First-principles data

With RPBE on r²SCAN geometries, we obtain for Fe migration by the vacancy mechanism in Mo3Si (Pm-3n) (on Mo's site, paired with a vacancy of Mo) a Fe magnetic moment at the saddle point of 1.49 μB. Calculations on Fe migration by the vacancy mechanism in Ni2Al3 (P-3m1) (on Ni's site, paired with a vacancy of Ni) with PBEsol on r²SCAN geometries yield a Fe magnetic moment at the saddle point of 0 μB.